Q: What does PET-OMat-S (machine-learned potential) give for trigonal CoPt2Ni in P3m1, no. 156?
A: The energy of formation is 0.00 eV per atom.

Q: What does vdW-DF-cx give for hexagonal TaWSe4 in P-6m2, no. 187?
A: The energy of formation is -0.67 eV per atom.

Q: What does PW91 give for cubic ZrPtGe in F-43m, no. 216?
A: The energy of formation is -1.02 eV per atom.

Q: What does PET-MAD-S 1.6 (machine-learned potential) give for trigonal Pb3Ge2Sn in P3m1, no. 156?
A: The energy of formation is 0.19 eV per atom.